{"formula": "Li4WO5", "sg": "#79", "xc": "r2SCAN+U", "E_f [eV/atom]": -2.3}